Calculated properties

hydroxylated α-Al<sub>2</sub>O<sub>3</sub>(0001) surface (15.3 bridging OH nm⁻²), reaction O-H* + AlH3(NEtMe2) → O-AlH2(NEtMe2)* + H2 (first ligand exchange), cell cross-section 1.37 nm² parallel to the surface by r2SCAN+rVV10 => Al-O internuclear distance across the new bond in the optimized product structure 1.73 angstrom
amorphous SiO2 with 4.1 OH per nm², reaction O-H* + AlCl3 → O-AlCl2* + HCl, 1.45 nm² cell by r2SCAN+rVV10 (remark: one patch of a glass that a learned potential made; the slab has a lower form) => length of the Al-O bond created by the reaction, measured in the product 1.74 angstrom